| crystal | system | theory | remark | result |
|---|---|---|---|---|
| amorphous HfO<sub>2</sub> surface with an OH density of 6.7 nm⁻² | reaction O-[C6H15Si]* + HfCl4 → O-HfCl3* + [C6H15Si]Cl at a full inhibitor layer of butyl(dimethylamino)dimethylsilane (bound by SiMe2(nBu)(NMe2) + H* → SiC6H15* + C2H7N; 2.5 per nm²), cell footprint 1.19 nm² | r2SCAN+rVV10 | one patch of a glass that a learned potential made | reacting Si-Cl distance at the transition state 2.47 Å; reacting Hf-O distance at the transition state 1.97 Å; reacting Si-O distance at the transition state 2.07 Å; reacting Hf-Cl distance at the transition state 2.49 Å |
| Si<sub>0.5</sub>Ge<sub>0.5</sub>(100):OH,H with OH on Si and H on Ge in each dimer, alternating sides along the row | reaction O-[C3H9Si]* + MoCl5 → O-MoCl4* + [C3H9Si]Cl at a full inhibitor layer of (dimethylamino)trimethylsilane (bound by SiMe3(NMe2) + H* → SiC3H9* + C2H7N; 3.3 per nm²), less one molecule per cell,, cell footprint 1.22 nm² | r2SCAN+rVV10 | an electron may have moved between the precursor and the surface; one random arrangement of the alloy | reacting Si-Cl distance at the transition state 2.50 Å; reacting Mo-O distance at the transition state 2.22 Å; reacting Si-O distance at the transition state 2.05 Å; reacting Mo-Cl distance at the transition state 2.37 Å |